Relaxed structures from a DFT study of Ag on Sb's site in BiSbTe3 (P2/m)

They can include metastable forms and reference structures, such as a clean host or a free molecule. Learned potentials proposed many of the starting structures, and made any amorphous part.

A periodic cell (AgBi10Sb9Te30, charge -2), relaxed in r2SCAN+rVV10 with forces of up to 0.11 eV/Å left:
50
Lattice="-7.5259 8.6777 0.0044 5.0161 4.3389 10.3884 2.5098 8.6777 -10.3928" pbc="T T T"
Sb 1.26 10.893 -8.351
Bi -2.509 13.045 -8.315
Te 0.099 8.672 -6.664
Te 0.102 13.008 -6.696
Te 3.723 10.863 -6.575
Te -3.742 15.174 -6.589
Te -1.444 10.836 -3.832
Te -1.202 6.533 -3.749
Te 2.498 8.543 -3.711
Te -5.12 13.015 -3.651
Te 2.466 13.134 -3.662
Te -1.171 15.169 -3.737
Ag 1.158 10.807 -2.99
Sb 1.281 6.534 -2.01
Bi -2.481 8.7 -2.019
Bi -2.5 12.957 -2.035
Bi 4.979 13.002 -1.999
Sb 1.258 15.136 -1.983
Bi -2.521 17.321 -2.022
Sb -6.305 10.823 -1.934
Te 0.001 4.328 0.035
Te -3.765 6.506 0.043
Te 3.736 6.501 0.009
Te -7.502 8.68 0.031
Te 0.017 8.712 0.013
Te -3.751 10.853 0.031
Te 0.045 12.974 0.006
Te 3.787 15.189 0.02
Te 3.804 10.853 0.052
Te -0.001 17.355 0.051
Sb -1.178 6.62 1.912
Sb -1.18 15.108 1.893
Sb -1.202 10.849 1.952
Sb 6.219 10.825 1.962
Bi 2.516 13.03 2.044
Bi 2.515 4.357 2.063
Bi -5.048 8.668 2.08
Bi 2.544 8.698 2.06
Te -2.383 8.681 3.68
Te 5.116 8.675 3.691
Te -2.399 12.997 3.686
Te 1.141 15.171 3.735
Te 1.241 6.541 3.759
Te 1.215 10.859 3.776
Te 3.821 6.505 6.661
Te -0.083 8.696 6.745
Te -3.738 10.834 6.658
Te -0.125 13 6.763
Bi 2.535 8.679 8.386
Sb -1.299 10.83 8.457

A periodic cell (AgBi10Sb9Te30), relaxed in r2SCAN+rVV10:
50
Lattice="-7.5259 8.6777 0.0044 5.0161 4.3389 10.3884 2.5098 8.6777 -10.3928" pbc="T T T"
Te 2.496 8.686 -10.36
Sb 1.237 10.893 -8.366
Bi -2.53 13.079 -8.293
Te 0.072 8.675 -6.675
Te 0.096 13.031 -6.668
Te 3.699 10.857 -6.6
Te -3.796 15.222 -6.549
Te -1.163 6.518 -3.795
Te -1.274 10.84 -3.825
Te -1.219 15.192 -3.805
Te -5.101 13.042 -3.696
Te 2.413 13.013 -3.655
Te 2.358 8.776 -3.52
Bi -2.491 8.703 -2.13
Bi -2.466 12.949 -2.092
Sb 1.242 15.11 -2.061
Sb 1.284 6.539 -1.973
Sb -6.278 10.854 -2.03
Ag 1.168 10.859 -2.009
Bi 4.971 13.026 -2.039
Bi -2.517 17.328 -2.023
Te 0.132 12.85 -0.202
Te -0.015 4.303 0.008
Te -3.762 6.516 0.025
Te 0.018 8.689 -0.002
Te -3.752 10.837 -0.011
Te -3.751 15.169 0.019
Te 3.746 15.208 -0.003
Te 0.009 17.379 0.043
Te 3.819 10.845 0.061
Sb -1.217 6.564 1.927
Sb 6.256 10.862 1.917
Bi 2.485 4.339 2.027
Bi 2.504 8.639 2.044
Sb -1.211 10.831 1.955
Bi 2.522 13.011 2.035
Bi -5.057 8.679 2.06
Sb -1.22 15.173 2.076
Te 5.131 8.614 3.7
Te -2.387 8.679 3.661
Te -2.414 12.976 3.693
Te 1.192 6.481 3.781
Te 1.22 10.83 3.768
Te 1.208 15.168 3.801
Te 3.797 6.512 6.606
Te -3.742 10.848 6.644
Te -0.102 8.732 6.693
Te -0.114 13.01 6.689
Bi 2.512 8.682 8.334
Sb -1.308 10.825 8.432

A periodic cell (AgBi10Sb9Te30, charge -2), relaxed in r2SCAN+rVV10:
50
Lattice="-7.5259 8.6777 0.0044 5.0161 4.3389 10.3884 2.5098 8.6777 -10.3928" pbc="T T T"
Sb 1.256 10.9 -8.379
Bi -2.518 13.063 -8.331
Te 0.099 8.671 -6.692
Te 0.103 13.018 -6.719
Te 3.72 10.866 -6.599
Te -3.766 15.201 -6.604
Te -1.19 6.533 -3.775
Te -1.361 10.828 -3.815
Te -1.177 15.175 -3.776
Te 2.465 8.611 -3.681
Te -5.103 13.026 -3.686
Te 2.432 13.074 -3.643
Ag 1.163 10.8 -2.543
Bi -2.478 8.705 -2.056
Bi -2.477 12.949 -2.07
Sb 1.3 6.535 -2.034
Sb -6.299 10.837 -1.966
Bi 4.98 13.013 -2.027
Sb 1.264 15.136 -2.029
Bi -2.518 17.32 -2.048
Te 0 4.331 0.012
Te -3.763 6.518 0.019
Te 3.755 6.501 -0.007
Te -7.502 8.689 0.003
Te 0.024 8.726 -0.024
Te -3.749 10.857 -0.005
Te 3.802 10.851 0.022
Te 0.054 12.963 -0.028
Te 3.783 15.199 -0.003
Te 0.005 17.359 0.026
Sb -1.186 6.618 1.891
Sb 6.223 10.826 1.92
Sb -1.192 10.852 1.929
Sb -1.165 15.111 1.891
Bi 2.513 4.354 2.038
Bi 2.542 8.682 2.03
Bi 2.524 13.028 2.021
Bi -5.052 8.678 2.057
Te 1.23 6.528 3.742
Te -2.388 8.685 3.655
Te 5.127 8.663 3.65
Te 1.222 10.855 3.748
Te -2.398 13.001 3.663
Te 1.177 15.169 3.731
Te 3.811 6.516 6.63
Te -3.739 10.838 6.63
Te -0.081 8.693 6.713
Te -0.121 13.012 6.728
Bi 2.537 8.691 8.36
Sb -1.299 10.842 8.426

A periodic cell (AgBi10Sb9Te30, charge -2), relaxed in r2SCAN+rVV10:
50
Lattice="-7.5259 8.6777 0.0044 5.0161 4.3389 10.3884 2.5098 8.6777 -10.3928" pbc="T T T"
Sb 1.234 10.909 -8.368
Bi -2.533 13.075 -8.303
Te 0.089 8.655 -6.682
Te 0.085 13.001 -6.689
Te 3.704 10.874 -6.587
Te -3.795 15.222 -6.571
Te -1.2 6.536 -3.754
Te -1.358 10.83 -3.806
Te -1.198 15.187 -3.775
Te -5.118 13.05 -3.676
Te 2.437 13.11 -3.67
Te 2.389 8.716 -3.59
Ag 1.106 10.964 -2.36
Bi -2.487 12.962 -2.068
Sb 1.285 6.569 -2.004
Bi -2.496 8.718 -2.044
Sb -6.303 10.865 -1.958
Bi 4.961 13.031 -2.023
Sb 1.253 15.159 -2.037
Bi -2.543 17.334 -2.031
Te 0.074 12.903 -0.066
Te 0.009 0.02 0.006
Te -0.019 4.332 0.035
Te -3.777 6.518 0.047
Te 3.751 6.501 0.002
Te -0.009 8.689 0.021
Te -3.76 10.861 0.009
Te 3.795 10.859 0.029
Te 3.759 15.206 0.015
Te -0.001 17.358 0.035
Sb -1.207 6.622 1.924
Sb 6.219 10.845 1.921
Sb -1.203 10.861 1.939
Sb -1.179 15.134 1.915
Bi 2.529 8.683 2.027
Bi 2.508 13.03 2.031
Bi 2.5 4.362 2.05
Bi -5.065 8.687 2.079
Te 5.13 8.644 3.647
Te -2.403 8.691 3.679
Te -2.402 13.006 3.67
Te 1.228 6.542 3.754
Te 1.213 10.851 3.757
Te 1.164 15.166 3.751
Te 3.806 6.528 6.647
Te -0.095 8.712 6.728
Te -3.752 10.852 6.655
Te -0.135 13.019 6.745
Bi 2.523 8.7 8.381
Sb -1.313 10.858 8.452

A periodic cell (AgBi20Sb19Te60, charge -2), relaxed in r2SCAN+rVV10:
100
Lattice="10.0357 4.3389 -10.3972 -2.5098 13.0166 10.3928 12.5419 4.3389 10.384" pbc="T T T"
Te 7.591 4.349 -6.697
Te 11.223 6.51 -6.633
Te 6.178 6.512 -3.849
Te 13.847 6.499 -3.795
Te 10.027 4.236 -3.722
Te 10.017 8.787 -3.741
Ag 8.749 6.51 -2.83
Bi 5.048 4.385 -2.098
Bi 12.512 8.679 -2.08
Sb 8.797 10.814 -2.055
Sb 16.279 6.51 -2.013
Te 11.276 10.844 -0.058
Te 3.759 2.17 -0.007
Te 7.546 4.367 -0.027
Te 3.762 6.507 -0.017
Te 11.272 6.5 -0.027
Te 7.545 8.635 -0.046
Te 15.058 8.675 -0.027
Te 7.515 13.035 -0.017
Sb 6.308 6.511 1.929
Sb 13.723 6.507 1.872
Sb 6.328 10.754 1.864
Bi 2.503 4.34 2.025
Bi 10.021 4.355 1.979
Bi 17.518 8.641 2.039
Bi 2.513 8.686 1.999
Bi 10.018 8.664 1.968
Sb 13.798 10.85 1.966
Sb 21.324 10.812 1.994
Bi 10.024 13.011 1.998
Bi 17.537 13.007 2.019
Sb 6.283 15.134 2.002
Sb 13.796 15.231 1.985
Bi 10.051 17.362 2.03
Te 5.1 4.354 3.648
Te 5.103 8.676 3.642
Te 12.594 8.671 3.636
Te 1.203 6.54 3.728
Te 8.713 6.515 3.722
Te 16.227 6.51 3.741
Te 8.712 10.829 3.695
Te 16.185 10.849 3.723
Te 5.101 13.003 3.663
Te 12.6 13.006 3.662
Te 20.13 13.014 3.684
Te 8.729 15.154 3.722
Te 16.227 15.191 3.74
Te 12.613 17.355 3.664
Te 3.839 6.505 6.627
Te 11.356 6.504 6.629
Te 11.349 10.831 6.624
Te 3.837 10.859 6.619
Te 3.849 15.208 6.6
Te 11.36 15.172 6.628
Te 18.881 15.172 6.585
Te 7.456 4.328 6.693
Te -0.071 8.693 6.692
Te 7.458 8.674 6.691
Te 14.971 8.663 6.69
Te 7.46 12.998 6.688
Te 14.968 13.022 6.69
Te 14.979 17.351 6.677
Bi 2.523 8.684 8.348
Bi 2.534 13.044 8.344
Bi 10.05 13.017 8.346
Bi 17.585 12.986 8.298
Sb 6.287 15.224 8.33
Bi 17.576 17.338 8.336
Bi 10.02 17.356 8.328
Bi 10.047 4.335 8.363
Sb 6.247 6.51 8.396
Sb 13.779 6.498 8.396
Bi 10.038 8.669 8.366
Sb -1.271 10.848 8.388
Sb 13.777 10.835 8.381
Sb 6.259 10.852 8.383
Sb 13.786 15.187 8.377
Te 12.538 4.345 10.376
Te 8.78 6.507 10.386
Te 5.014 8.669 10.365
Te 12.541 8.678 10.377
Te 8.774 10.841 10.388
Te 1.256 10.859 10.364
Te 5.01 13.002 10.393
Te 12.54 13.016 10.375
Te 8.789 15.179 10.384
Te 16.308 15.199 10.362
Te 12.549 17.356 10.382
Te 16.298 19.526 10.367
Sb 3.822 15.284 12.26
Sb 11.299 10.845 12.379
Bi 7.505 13.028 12.414
Sb 11.306 15.206 12.362
Bi 15.049 17.368 12.43
Te 10.096 17.373 14.041
Te 10.103 13.028 14.066
Te 6.195 15.211 14.107
Te 13.738 15.19 14.133
Te 8.843 15.187 17.01
Te 12.48 17.36 17.076

A periodic cell (AgBi20Sb19Te60, charge -2), relaxed in r2SCAN+rVV10:
100
Lattice="10.0357 4.3389 -10.3972 -2.5098 13.0166 10.3928 12.5419 4.3389 10.384" pbc="T T T"
Te 7.598 4.327 -6.699
Te 11.226 6.494 -6.639
Te 6.217 6.52 -3.803
Te 13.843 6.503 -3.773
Te 10.002 4.274 -3.688
Te 9.979 8.729 -3.675
Ag 8.72 6.481 -2.521
Bi 5.049 4.383 -2.082
Bi 12.504 8.675 -2.06
Sb 16.273 6.506 -1.996
Sb 8.794 10.799 -2.03
Te 3.762 2.17 -0.001
Te 7.561 4.381 -0.029
Te 3.762 6.503 -0.006
Te 11.276 6.495 -0.01
Te 7.556 8.63 -0.037
Te 15.06 8.675 -0.012
Te 22.57 8.675 -0.014
Te 11.28 10.846 -0.036
Te 7.525 13.025 -0.005
Sb 6.313 6.506 1.933
Sb 13.738 6.504 1.902
Sb 6.32 10.769 1.9
Bi 2.505 4.332 2.029
Bi 10.031 4.346 1.996
Bi 17.528 8.64 2.037
Bi 2.512 8.68 2.013
Bi 10.024 8.668 1.979
Sb 13.806 10.844 1.975
Sb 21.327 10.812 1.989
Bi 10.022 13.016 2.017
Bi 17.543 13.003 2.015
Sb 6.286 15.135 1.997
Sb 13.804 15.22 1.978
Bi 10.046 17.358 2.025
Te 5.103 4.335 3.653
Te 1.203 6.517 3.735
Te 8.717 6.504 3.727
Te 16.238 6.493 3.738
Te 5.102 8.654 3.651
Te 12.604 8.656 3.651
Te 8.712 10.825 3.71
Te 16.205 10.834 3.728
Te 5.105 12.986 3.664
Te 12.605 12.996 3.664
Te 20.133 12.998 3.674
Te 8.721 15.158 3.734
Te 16.234 15.173 3.737
Te 12.615 17.35 3.651
Te 3.831 6.507 6.639
Te 11.36 6.515 6.638
Te 11.356 10.845 6.635
Te 3.836 10.865 6.635
Te 3.852 15.213 6.615
Te 11.36 15.184 6.638
Te 18.885 15.171 6.61
Te 7.451 4.343 6.704
Te -0.072 8.692 6.709
Te 7.457 8.693 6.708
Te 14.976 8.68 6.699
Te 7.461 13.017 6.698
Te 14.971 13.026 6.699
Te 14.975 17.359 6.703
Bi 17.581 12.976 8.317
Sb 6.293 15.232 8.345
Bi 10.013 17.347 8.342
Bi 10.046 4.335 8.364
Sb 6.244 6.505 8.403
Sb 13.789 6.504 8.401
Bi 2.52 8.68 8.356
Bi 10.041 8.671 8.367
Sb -1.266 10.842 8.404
Sb 13.783 10.84 8.393
Sb 6.261 10.857 8.397
Bi 2.532 13.042 8.356
Bi 10.05 13.015 8.351
Sb 13.785 15.182 8.4
Bi 17.575 17.329 8.352
Te 8.784 6.505 10.385
Te 5.016 8.669 10.377
Te 12.541 8.672 10.385
Te 8.78 10.839 10.389
Te 1.258 10.855 10.376
Te 5.015 13.008 10.398
Te 12.54 13.009 10.383
Te 8.789 15.171 10.395
Te 16.308 15.189 10.376
Te 12.549 17.353 10.388
Te 16.302 19.522 10.375
Sb 3.82 15.266 12.284
Sb 11.306 10.842 12.375
Bi 7.509 13.014 12.415
Sb 11.314 15.197 12.371
Bi 15.053 17.354 12.419
Te 10.105 13.006 14.064
Te 6.202 15.19 14.113
Te 13.743 15.175 14.136
Te 10.104 17.349 14.055
Te 8.846 15.186 17.028
Te 12.483 17.373 17.089

A periodic cell (AgBi20Sb19Te60, charge -2), relaxed in r2SCAN+rVV10:
100
Lattice="10.0357 4.3389 -10.3972 -2.5098 13.0166 10.3928 12.5419 4.3389 10.384" pbc="T T T"
Te 7.601 4.325 -6.7
Te 11.227 6.494 -6.638
Te 6.235 6.522 -3.804
Te 13.851 6.507 -3.78
Te 9.972 4.329 -3.652
Te 9.987 8.732 -3.687
Ag 8.696 6.555 -2.375
Bi 5.042 4.39 -2.1
Bi 12.513 8.686 -2.076
Sb 8.803 10.817 -2.055
Sb 16.284 6.512 -2.001
Te 7.568 8.613 -0.065
Te 3.765 2.171 -0.001
Te 7.552 4.365 -0.019
Te 3.764 6.504 -0.016
Te 11.279 6.495 -0.014
Te 15.059 8.674 -0.018
Te 11.279 10.85 -0.044
Te 7.528 13.025 -0.01
Sb 6.314 6.509 1.928
Sb 13.728 6.501 1.885
Sb 6.315 10.767 1.893
Bi 2.509 4.333 2.028
Bi 10.031 4.345 1.994
Bi 17.526 8.63 2.038
Bi 2.513 8.677 2.004
Bi 10.017 8.667 1.969
Sb 13.806 10.844 1.979
Sb 21.326 10.807 1.989
Bi 10.026 13.016 2.017
Bi 17.545 13.002 2.018
Sb 6.292 15.13 1.996
Sb 13.808 15.225 1.983
Bi 10.057 17.36 2.03
Te 5.102 8.653 3.644
Te 12.595 8.652 3.641
Te 5.102 4.34 3.653
Te 1.209 6.517 3.731
Te 8.719 6.505 3.724
Te 16.24 6.488 3.743
Te 8.71 10.822 3.704
Te 16.209 10.827 3.728
Te 5.108 12.975 3.657
Te 12.605 12.99 3.666
Te 20.131 12.995 3.677
Te 8.719 15.162 3.74
Te 16.236 15.173 3.746
Te 12.616 17.34 3.662
Te 3.842 6.519 6.636
Te 11.354 6.516 6.638
Te 11.347 10.84 6.637
Te 3.839 10.868 6.633
Te 3.849 15.208 6.614
Te 11.354 15.181 6.637
Te 18.879 15.186 6.596
Te 7.462 4.345 6.705
Te -0.061 8.709 6.699
Te 7.462 8.692 6.71
Te 14.969 8.68 6.695
Te 7.467 13.022 6.695
Te 14.965 13.028 6.698
Te 14.982 17.359 6.697
Bi 17.578 12.985 8.302
Sb 6.293 15.242 8.338
Bi 17.576 17.336 8.346
Bi 10.011 17.354 8.335
Bi 10.049 4.338 8.368
Sb 6.252 6.512 8.406
Sb 13.783 6.506 8.402
Bi 2.526 8.689 8.359
Bi 10.04 8.669 8.376
Sb -1.268 10.849 8.402
Sb 13.775 10.841 8.39
Sb 6.265 10.861 8.394
Bi 2.533 13.042 8.357
Bi 10.049 13.014 8.352
Sb 13.783 15.188 8.392
Te 12.542 4.339 10.381
Te 8.784 6.506 10.387
Te 5.019 8.669 10.373
Te 12.544 8.675 10.384
Te 8.779 10.84 10.395
Te 1.261 10.857 10.375
Te 5.017 13.004 10.403
Te 12.54 13.008 10.38
Te 8.794 15.171 10.393
Te 16.307 15.19 10.368
Te 12.548 17.352 10.383
Te 16.304 19.519 10.37
Sb 3.825 15.272 12.279
Sb 11.306 10.839 12.379
Bi 7.511 13.017 12.419
Sb 11.312 15.193 12.373
Bi 15.045 17.356 12.415
Te 10.105 13.005 14.067
Te 6.206 15.192 14.118
Te 13.75 15.173 14.135
Te 10.102 17.35 14.052
Te 8.846 15.195 17.026
Te 12.484 17.372 17.091

A periodic cell (AgBi10Sb9Te30, charge -2), relaxed in HSE06:
50
Lattice="-7.5259 8.6777 0.0044 5.0161 4.3389 10.3884 2.5098 8.6777 -10.3928" pbc="T T T"
Sb 1.25 10.904 -8.348
Bi -2.509 13.058 -8.322
Te 0.092 8.66 -6.698
Te 0.096 12.995 -6.719
Te 3.717 10.859 -6.618
Te -3.754 15.182 -6.618
Te -1.462 10.83 -3.808
Te -1.191 6.535 -3.716
Te 2.517 8.508 -3.717
Te 2.489 13.169 -3.658
Te -1.165 15.164 -3.702
Te -5.117 13.017 -3.622
Ag 1.182 10.81 -2.984
Sb 1.295 6.524 -2.015
Bi -2.486 8.695 -2.013
Bi -2.505 12.947 -2.023
Bi 4.986 13.012 -1.988
Sb 1.265 15.143 -1.989
Bi -2.514 17.308 -2.02
Sb -6.306 10.818 -1.927
Te -0.006 4.324 0.042
Te -3.77 6.499 0.049
Te 3.731 6.505 0.013
Te -7.499 8.679 0.028
Te -0.016 8.681 0.041
Te -3.749 10.853 0.029
Te 0.025 13.006 0.031
Te 3.794 15.185 0.019
Te 3.831 10.856 0.058
Te -0.004 17.358 0.059
Sb -1.183 6.633 1.904
Sb 6.204 10.818 1.947
Sb -1.174 15.106 1.891
Bi 2.519 4.359 2.049
Bi 2.55 8.696 2.05
Sb -1.207 10.851 1.96
Bi 2.52 13.03 2.04
Bi -5.057 8.662 2.07
Te 1.234 6.549 3.716
Te -2.379 8.683 3.651
Te 5.111 8.687 3.661
Te 1.207 10.859 3.738
Te -2.396 12.996 3.657
Te 1.142 15.168 3.706
Te 3.826 6.511 6.699
Te -3.729 10.83 6.695
Te -0.084 8.697 6.777
Te -0.133 13.002 6.793
Bi 2.538 8.683 8.399
Sb -1.296 10.833 8.459

A periodic cell (AgBi10Sb9Te30, charge -1, net moment 1 μB), relaxed in HSE06:
50
Lattice="-7.5259 8.6777 0.0044 5.0161 4.3389 10.3884 2.5098 8.6777 -10.3928" pbc="T T T"
Sb 1.239 10.9 -8.328
Bi -2.506 13.053 -8.309
Te 0.094 8.654 -6.672
Te 0.087 12.975 -6.696
Te 3.706 10.85 -6.605
Te -3.748 15.172 -6.602
Te -1.48 10.828 -3.847
Te -1.179 6.534 -3.747
Te 2.51 8.494 -3.727
Te 2.51 13.207 -3.69
Te -1.156 15.171 -3.729
Te -5.121 13.009 -3.635
Ag 1.189 10.837 -3.114
Sb 1.29 6.505 -2.021
Bi -2.478 8.691 -2.038
Bi -2.496 12.947 -2.042
Bi 4.991 13.016 -1.998
Sb 1.267 15.15 -2.002
Bi -2.508 17.312 -2.042
Sb -6.295 10.811 -1.938
Te -0.012 4.306 0.047
Te -3.776 6.497 0.046
Te 3.721 6.504 0.001
Te -7.496 8.678 0.033
Te -0.024 8.661 0.045
Te -3.734 10.847 0.027
Te 0.04 13.019 0.01
Te 3.79 15.184 0.014
Te 3.846 10.866 0.065
Te 0 17.363 0.061
Sb -1.189 6.637 1.901
Sb -1.182 15.103 1.88
Bi 2.513 4.358 2.05
Sb 6.206 10.819 1.957
Sb -1.214 10.852 1.97
Bi -5.062 8.657 2.078
Bi 2.552 8.693 2.052
Bi 2.522 13.023 2.054
Te 1.238 6.547 3.715
Te -2.373 8.7 3.655
Te 5.113 8.673 3.667
Te -2.396 12.994 3.658
Te 1.11 15.161 3.701
Te 1.211 10.845 3.751
Te 3.844 6.518 6.69
Te -3.731 10.842 6.67
Te -0.085 8.715 6.756
Te -0.13 12.996 6.773
Bi 2.535 8.68 8.383
Sb -1.296 10.835 8.443

A periodic cell (AgBi10Sb9Te30, charge -2), relaxed in DD-RSH-CAM:
50
Lattice="-7.5259 8.6777 0.0044 5.0161 4.3389 10.3884 2.5098 8.6777 -10.3928" pbc="T T T"
Sb 1.254 10.899 -8.347
Bi -2.509 13.051 -8.313
Te 0.102 8.659 -6.672
Te 0.101 13 -6.7
Te 3.719 10.859 -6.586
Te -3.754 15.178 -6.592
Te -1.472 10.831 -3.842
Te -1.194 6.537 -3.745
Te 2.511 8.506 -3.743
Te 2.487 13.182 -3.689
Te -1.167 15.167 -3.73
Te -5.123 13.016 -3.643
Ag 1.176 10.816 -2.946
Sb 1.292 6.528 -2.017
Bi -2.488 8.696 -2.023
Bi -2.504 12.95 -2.036
Bi 4.984 13.011 -2.003
Sb 1.265 15.144 -1.992
Bi -2.519 17.312 -2.031
Sb -6.304 10.822 -1.933
Te -0.003 4.327 0.04
Te -3.769 6.502 0.047
Te 3.733 6.501 0.01
Te -7.504 8.68 0.029
Te -0.007 8.687 0.035
Te -3.749 10.852 0.03
Te 0.032 12.997 0.025
Te 3.791 15.186 0.018
Te 3.825 10.854 0.055
Te -0.003 17.355 0.053
Sb -1.184 6.622 1.913
Sb -1.179 15.11 1.897
Sb -1.205 10.848 1.961
Sb 6.214 10.817 1.955
Bi 2.52 4.358 2.064
Bi -5.05 8.664 2.082
Bi 2.55 8.697 2.061
Bi 2.52 13.03 2.05
Te 1.237 6.547 3.748
Te -2.377 8.679 3.676
Te 5.12 8.679 3.686
Te -2.39 12.995 3.68
Te 1.138 15.167 3.733
Te 1.21 10.857 3.769
Te 3.825 6.511 6.667
Te -3.734 10.832 6.665
Te -0.089 8.702 6.754
Te -0.137 13.002 6.771
Bi 2.535 8.682 8.384
Sb -1.297 10.836 8.455

A periodic cell (AgBi10Sb9Te30, charge -1, net moment 1 μB), relaxed in DD-RSH-CAM:
50
Lattice="-7.5259 8.6777 0.0044 5.0161 4.3389 10.3884 2.5098 8.6777 -10.3928" pbc="T T T"
Sb 1.244 10.894 -8.326
Bi -2.507 13.048 -8.3
Te 0.094 12.986 -6.683
Te 0.103 8.653 -6.649
Te 3.712 10.851 -6.579
Te -3.75 15.172 -6.578
Te -1.492 10.829 -3.881
Te -1.183 6.534 -3.771
Te 2.507 8.489 -3.753
Te -1.162 15.175 -3.753
Te -5.125 13.009 -3.652
Te 2.509 13.219 -3.72
Ag 1.183 10.842 -3.087
Bi -2.494 12.95 -2.055
Bi -2.514 17.317 -2.051
Sb 1.286 6.511 -2.022
Bi -2.481 8.691 -2.049
Bi 4.988 13.016 -2.012
Sb 1.265 15.15 -2.005
Sb -6.294 10.815 -1.947
Te -0.009 4.309 0.043
Te -3.774 6.501 0.043
Te 3.724 6.5 -0.001
Te -7.502 8.68 0.034
Te -0.015 8.668 0.039
Te -3.735 10.846 0.028
Te 0.046 13.01 0.006
Te 3.786 15.185 0.014
Te 3.841 10.864 0.064
Te 0.001 17.361 0.055
Sb -1.191 6.624 1.913
Sb -1.188 15.106 1.889
Sb -1.21 10.848 1.973
Sb 6.217 10.819 1.968
Bi 2.515 4.358 2.063
Bi -5.052 8.66 2.09
Bi 2.55 8.695 2.062
Bi 2.524 13.022 2.063
Te 1.242 6.544 3.745
Te -2.373 8.691 3.679
Te 5.123 8.662 3.688
Te -2.392 12.993 3.679
Te 1.111 15.161 3.726
Te 1.217 10.843 3.778
Te -3.737 10.845 6.643
Te 3.841 6.516 6.661
Te -0.091 8.719 6.737
Te -0.133 12.996 6.754
Bi 2.532 8.678 8.369
Sb -1.298 10.838 8.437
